* P42/mnm TiO2(110) on P3221 SiO2(10-10), fit 3: r²SCAN+rVV10 with HSE06 band edges VBO (TiO2 − SiO2) 1.18 eV, CBO (TiO2 − SiO2) -3.31 eV